Compound; System; Functional; Remark; Solution energy (taking up rutile SnO2 and giving off monoclinic ZrO2) [eV per Sn]; Magnitude of the change on doping in the vacuum-level step [eV]
polar o-phase (Pca21) ZrO₂ (100) film with 6 layers of metal ions and vacuum on both sides; 1×2 surface supercell, polar axis c, bare, 1 Sn on the Zr sublattice per 51 Å² cell, dopants in the middle layers; LDA on r2SCAN+rVV10 geometries; "not checked against measurements; the doped film is only metastable"; 0.293; 0.19